{"formula": "Ag3Sb/GaN(10-10) stack", "xc": "DFT (r2SCAN)", "interfacial energy σ [J/m²]": 1.44}
{"formula": "Hf2Au/Ga2AsP(001) stack", "xc": "DFT (r2SCAN)", "interfacial energy σ [J/m²]": 0.37}
{"formula": "La3Sn7/Si(111) stack", "xc": "DFT (r2SCAN)", "interfacial energy σ [J/m²]": 0.22}
{"formula": "HfSi on Si(110), with segregated Ga", "xc": "DFT (r2SCAN)", "interfacial energy σ [J/m²]": 1.35}
{"formula": "Hf/CdTe(110) stack", "xc": "DFT (r2SCAN)", "interfacial energy σ [J/m²]": 0.35}
{"formula": "ZrPd3/SiGe(110) stack", "xc": "DFT (r2SCAN)", "interfacial energy σ [J/m²]": 0.82}
{"formula": "TiGe2/AlSb(001) stack", "xc": "DFT (r2SCAN)", "interfacial energy σ [J/m²]": 1.12}
{"formula": "Nb4N5/AlN(000-1) stack", "xc": "DFT (r2SCAN)", "interfacial energy σ [J/m²]": 1.23}
{"formula": "Pd3B/InP(110) stack", "xc": "DFT (r2SCAN)", "interfacial energy σ [J/m²]": 0.04}
{"formula": "Os/AlGaN2(0001) stack", "xc": "DFT (r2SCAN)", "interfacial energy σ [J/m²]": 2.93}
{"formula": "V2Ga5/GaN(000-1) stack", "xc": "DFT (r2SCAN)", "interfacial energy σ [J/m²]": 1.38}
{"formula": "Zn/CdSe(10-10) stack", "xc": "DFT (r2SCAN)", "interfacial energy σ [J/m²]": 0.29}
{"formula": "LaTe/6H-SiC(000-1) stack", "xc": "DFT (r2SCAN)", "interfacial energy σ [J/m²]": 1.90}
{"formula": "Ru2Si on GaP(001)", "xc": "DFT (r2SCAN)", "interfacial energy σ [J/m²]": 0.68}
{"formula": "TaV2/Si(001) stack", "xc": "DFT (r2SCAN)", "interfacial energy σ [J/m²]": 0.33}
{"formula": "PtPb4/β-Ga2O3(100) stack", "xc": "DFT (r2SCAN)", "interfacial energy σ [J/m²]": 0.86}